| Crystal | Space group | Method | Remark | Result |
|---|---|---|---|---|
| Cs4Rb2BiAs | P-6m2 | r2SCAN+rVV10 shifted to the HSE06 gap | - | ordinary refractive index at 589 nm 1.70; refractive index for 589 nm light polarised parallel to the c-axis 2.34 |
| FeAu₄ | #87 | r²SCAN | - | largest local spin moment inside an integration sphere 3.38 μB |
| Y2MgRuC | P4/mmm | r²SCAN | metallic, and in good metals electrons carry most of the heat | B/G 1.64; vl 6.02 km/s; shear-wave speed cs 3.49 km/s; mean sound velocity vm 3.87 km/s; Debye temperature 425 K; minimum lattice thermal conductivity κ_min 0.99 W m⁻¹ K⁻¹ |
| Fr₂CuScCl₆ | #225 | r2SCAN+rVV10 shifted to the HSE06 gap | - | static index of refraction (electronic only) 1.87; high-frequency dielectric constant ε∞ 3.51; refractive index n (λ = 589 nm) 1.92; Vd 26; E_onset (direct absorption, α = 1/μm) 3.83 eV; calculated absorption onset energy minus bandgap 0.06 eV |
| Ba₂InNbO₆ | #123 | r²SCAN | - | me* (∥ ab) 0.33 mₑ |
| MgHgPtO₄ | #74 | r²SCAN | - | Bader volume averaged over Mg sites 4.6 Å3; Bader volume averaged over Hg sites 20.4 Å3; Bader volume averaged over Pt sites 13.2 Å3; Bader volume averaged over O sites 12.3 Å3 |
| MoCr₂Pt₈ | #12 | r2SCAN with spin–orbit coupling | - | MAE density 5.54 MJ/m³; E_MAE 2.8 meV per magnetic atom |
| TiN | - | r²SCAN | - | average interband ε₂ between 800 and 2500 nm 8.3 |